Task: estimate the optB88-vdW//rev-vdW-DF2 result for the dissociation of adsorbed Si2H6 into 2 adsorbed SiH3 on Ru/Si-terminated CsCl-type RuSi(110) (remark: the same calculation in rev-vdW-DF2 missed its lab check; it probably has a faster way to split).
Answer: TS energy vs. gas-phase reactant -1.70 eV

Task: estimate the optB88-vdW//rev-vdW-DF2 result for the reaction Al(CH3)Cl2* → Al(CH3)Cl* + Cl* on Ni(111) (remark: the same calculation in rev-vdW-DF2 missed its lab check).
Answer: TS energy vs. gas-phase reactant -1.76 eV